Formula	Space group	Functional	Average distance from Cd to its 4 nearest neighbors [Å]	Average distance from Mg to its 4 nearest neighbors [Å]
Mg3CdZn2S6	C2	GGA-PBEsol	2.514	2.434